CsK2InCl6 (space group R3) was studied in DFT (LDA), where its mean electron effective mass equals 0.77 m_e.
BaCa2PSb (space group P4mm) was studied in hybrid DFT (HSE06), where its mean electron effective mass equals 0.47 m_e.
BaAu2SnSe4 (space group I222) was studied in hybrid DFT (HSE06), where its mean electron effective mass equals 0.36 m_e.
Te4Sb3AsCl4 (space group Cm) was studied in r²SCAN+D3(BJ), where its mean electron effective mass equals 0.55 m_e.
Bi2Cl2I3Br (space group P1) was studied in HSE06+D3(BJ), where its mean electron effective mass equals 0.55 m_e.
Within DFT (PBEsol), LiCrSe2 (space group R3m) is found to have a mean electron effective mass of 0.62 m_e.
CaSb2HfO6 (space group R3) was studied in TM, where its mean electron effective mass equals 0.70 m_e.
Within DFT (PBEsol), Rb2CaThS4 (space group P2/m) is found to have a mean electron effective mass of 0.73 m_e.
Within DFT (r2SCAN), La2TaNbS8 (space group C2) is found to have a mean electron effective mass of 0.57 m_e.
AgCNSe (space group Pnnm) was studied in DFT (r2SCAN), where its mean electron effective mass equals 0.52 m_e.
Sr4SSe3 (space group P4/mmm) was studied in DFT (LDA) (remark: doubtful), where its mean electron effective mass equals 0.36 m_e.
Within DFT (PBEsol), Rb2CP2 (space group C2/m) (remark: doubtful) is found to have a mean electron effective mass of 1.26 m_e.
Lu2Zr2S7 (space group Fd-3m) was studied in DFT (r2SCAN), where its mean electron effective mass equals 0.36 m_e.
Within DFT (PBEsol), Mg4HgSeTe4 (space group Imm2) is found to have a mean electron effective mass of 0.15 m_e.
Within DFT (PBEsol), Hf2CN4 (space group P-3m1) is found to have a mean electron effective mass of 1.08 m_e.
Within DFT (r2SCAN), SrAgAsO4 (space group Cmcm) is found to have a mean electron effective mass of 0.37 m_e.
Within hybrid DFT (HSE06), AlNbO4 (aluminum niobate) (space group Cmmm) is found to have a mean electron effective mass of 0.89 m_e.
SiN3Cl (space group P21/m) was studied in DFT (r2SCAN), where its mean electron effective mass equals 1.30 m_e.
Within r²SCAN+rVV10, InGeTe3 (space group R-3) is found to have a mean electron effective mass of 0.10 m_e.
InAlTe3 (space group P21/m) was studied in DFT (PBEsol), where its mean electron effective mass equals 0.45 m_e.
Within DFT (LDA), LiYPtPb (space group F-43m) is found to have a mean electron effective mass of 0.35 m_e.
BaSb2As2O11 (space group R-3m) was studied in DFT (PBEsol), where its mean electron effective mass equals 0.34 m_e.
Within DFT (PBEsol), CaZn3O4 (space group R-3m) is found to have a mean electron effective mass of 0.24 m_e.
Within DFT (LDA), CdSiF6 (space group R-3) is found to have a mean electron effective mass of 0.59 m_e.